Crystal & Theory & Remark & Migration barrier of the pair of substitutional Mg and a vacancy on Ir sites (along [1-10]) [eV] & Migration barrier of the pair of substitutional Mg and a vacancy on Ir sites (along [33-2]) [eV] \\
\hline
Mg diffusion along the Σ11 (113)[1-10] symmetric tilt grain boundary in fcc Ir & GGA-PBEsol & the same calculation in r2SCAN missed its lab check & 1.88 & 2.93 \\